DFT results

Calculations on monoclinic Cd₃In₂SnO₈ (space group Cm) with LDA yield an average Sn-site bond length (6 nearest neighbors) of 2.120 Å.
With PBE+D3(BJ), we obtain for monoclinic W₂Sn₂S₇Se (space group Cm) an average Sn-site bond length (6 nearest neighbors) of 2.693 Å.
Calculations on monoclinic SnGe₂SiS₅ (space group Cm) with GGA-PBE yield an average Sn-site bond length (6 nearest neighbors) of 2.866 Å.
Calculations on monoclinic TaSnSe₄ (space group P2/m) with rev-vdW-DF2 yield an average Sn-site bond length (6 nearest neighbors) of 2.787 Å.
With GGA-PBE, we obtain for monoclinic Sn₆SSe₂Te₃ (space group C2/m) an average Sn-site bond length (6 nearest neighbors) of 3.097 Å.
With LDA, we obtain for monoclinic Sn₂Ge₂Se₃Te₃ (space group Cm) an average Sn-site bond length (6 nearest neighbors) of 2.882 Å.
With GGA-PBE, we obtain for monoclinic SnSiO₄ (space group P2₁/c) an average Sn-site bond length (6 nearest neighbors) of 2.065 Å.
Calculations on CaLa2SnO6 (space group P21/c) with GGA-PBEsol yield an average Sn-site bond length (6 nearest neighbors) of 2.084 Å.
With r²SCAN, we obtain for monoclinic SnSi₃O₈ (space group C2/m) an average Sn-site bond length (6 nearest neighbors) of 2.009 Å.
With GGA-PBE, we obtain for GeSnO4 (space group P21/c) an average Sn-site bond length (6 nearest neighbors) of 2.076 Å.
Calculations on monoclinic TaSn₃Se₅Te₃ (space group Pm) with PBE+D3(BJ) yield an average Sn-site bond length (6 nearest neighbors) of 2.955 Å.
Calculations on Sn3SeTe2 (space group C2/m) with r²SCAN yield an average Sn-site bond length (6 nearest neighbors) of 3.129 Å.
With GGA-PBEsol, we obtain for monoclinic H₂CdSnO₄ (space group Pm) an average Sn-site bond length (6 nearest neighbors) of 2.101 Å.
With GGA-PBE, we obtain for SnCdSTe (space group R3m) (on the lattice of PbCdSTe) an average Sn-site bond length (6 nearest neighbors) of 3.106 Å.
With GGA-PBE, we obtain for monoclinic HfSnTi₂O₈ (space group P2) an average Sn-site bond length (6 nearest neighbors) of 2.077 Å.
With GGA-PBEsol, we obtain for monoclinic AgCrSnS₄ (space group P2/m) an average Sn-site bond length (6 nearest neighbors) of 2.562 Å.